Simulation summary

| Formula | System | Functional | Remark | Core-level C 1s binding-energy shift (relative to C bonded to H, 2 C and Ru in gaseous Ru(C6H6)(chd), a mean over 6 such atoms, after adding the adsorbate-free surface's work function) [eV] |
|---|---|---|---|---|
| clean Mo(110) surface | C atom (bonded to H, 2 C and Ru, and to Mo of the surface; C-C 1.43 to 1.50 Å, C-Ru 2.25 Å, C-surface Mo 2.55 Å) of intact adsorbed (benzene)(1,3-cyclohexadiene)ruthenium, surface coverage 0.89 nm⁻² | RPBE ΔSCF on r2SCAN+rVV10 geometries | not checked against measurements; partly dissociated, with a bond stretched by over 18% | -1.37 |